First-principles data

According to HSE06 hybrid DFT, In2Ga2P3As (R3m) (on the lattice of In2Ga2P3Sb) has a calculated E_gap of 0.94 eV.
According to HSE06 hybrid DFT, TiNbP2 (P-3m1) (in the unit cell of TiWP2) has a calculated E_gap of 0.00 eV.
At the DFT (PBEsol) level, NdPt2 (Fd-3m) shows a calculated E_gap of 0.00 eV.
At the B3PW91 level, Cu3PS4 (Pmn21) (-0.8% biaxial strain in the (001) plane) shows a calculated E_gap of 2.66 eV.